## surface-hydroxylated m-HfO₂(1̄11) (2.3 OH_t and 2.3 OH_br per nm²), C atom (bonded to 2 H, C and Ru) of intact adsorbed (2,4-dimethylpentadienyl)(ethylcyclopentadienyl)ruthenium, coverage 0.76 per nm²
r²SCAN ΔSCF on r²SCAN+rVV10 geometries results
remark: its lab check passed, but had no case like this
C 1s core-level binding energy (CLBE, from the surface's pre-adsorption vacuum level, aligned to one measured peak): 288.90 eV

## bare Ru(0001), O atom (bonded to 3 Ru of the surface) of the adsorbed product of the step MoO2Cl2 → MoOCl2* + O*, coverage 0.99 per nm²
RPBE ΔSCF on r²SCAN+rVV10 geometries results
remark: its lab check passed, but had no case like this; the product may have lower forms
O 1s core-level binding energy relative to EF (calibrated against one experimental peak): 530.46 eV

## single O atom inserted into amorphous W₃₆Si₁₄N₅₀, in one cell, at the most stable site, with nearby atoms Si 1.60, Si 1.65, W 2.65 Å away, without zero-point energy
r2SCAN meta-GGA results
remark: not checked against measurements; a learned potential made the glass
E_sol (most stable site, per atom, vs. triplet O₂ gas): -4.30 eV

## the gas-phase dissociative ionization e⁻ + BCl3 → BCl2⁺ + Cl + 2 e⁻
r²SCAN-D4//ωB97X-D3(BJ) results
remark: not checked against measurements
0 K thermochemical threshold energy: 12.42 eV